Computed values

LiY2AuO2Te2 (P-4m2, #115) (uniaxially strained by +0.8% along [100]) was studied in HISS, where its volume equals 19.7 Å³/atom.